DFT results

Calculations on Al5P4As in Imm2 (at 2 GPa) with DFT-r2SCAN (remark: without LO-TO splitting) yield a highest Γ-point phonon frequency of 464 cm^-1.

With r2SCAN+D3(BJ), we obtain for trigonal AlAsSiSe in P3m1 a unit-cell parameter a of 3.711 angstrom, a density ρ of 3.637 g/cm3 and a mean nearest-neighbour distance of 2.408 angstrom.

With DFT-r2SCAN, we obtain for trigonal ordered Ca₀.₅Sr₂.₅As₂ in P3̄m1 a calculated minimum direct band gap of 1.300 eV.

With DFT-r2SCAN, we obtain for orthorhombic Al₆ZrSn in Amm2 (remark: doubtful) a mean density of states in a window of roughly ±0.2 eV centred on E_F of 0.364 states/eV per atom.

Calculations on trigonal RbCdInBr₆ in P312 with SevenNet-l3i5 (machine-learned potential) yield a C44 of 4.45 GPa, an isotropic Poisson ratio (VRH) of 0.316, an aggregate compressional wave velocity V_P of 2.182 km/s, a v_t (polycrystal) of 1.131 km/s and a Debye temperature (elastic) of 111.4 K.

With SevenNet-l3i5 (machine-learned potential), we obtain for orthorhombic MgZr₃ in Pmmn a cell volume per atom of 22.6 Å³ per atom.

With r2SCAN+D3(BJ), we obtain for ZnBiI in Cmcm (-1.6% uniaxial strain along [001]) a cell volume per atom of 35.6 Å³ per atom.

Calculations on rhombohedral Al₅N₂As₃ in R3m with HSEsol yield a calculated bandgap energy of 0.00 eV.

Calculations on monoclinic ordered AlSb₀.₄As₀.₆ in Cm with SCAN+rVV10 (remark: doubtful: it includes the strain energy of another functional's geometry) yield an E_form of -0.40 eV atom⁻¹.

With DFT-PBEsol, we obtain for orthorhombic LaBiIn₂O₆ in Imm2 a calculated minimum direct band gap of 2.898 eV.

With RPA@r2SCAN, we obtain for tetragonal Zr₂VRh in P4/mmm an E_form of -0.38 eV atom⁻¹.

With DFT-PBEsol, we obtain for orthorhombic PtAl₃ in Cmcm a mean density of states in a window of roughly ±0.2 eV centred on E_F of 0.286 states/eV per atom, a G_Hill of 48.58 GPa, a VRH Young's modulus of 127.1 GPa, an isotropic Poisson ratio (VRH) of 0.308, an aggregate compressional wave velocity V_P of 4.782 km/s and a v_t (polycrystal) of 2.520 km/s.